| crystal | space group | theory | density of states within about 0.2 eV of the Fermi level [states/eV per atom] |
|---|---|---|---|
| MoSi2Ti | Pmn21, No. 31 | DFT (LDA) | 0.527 |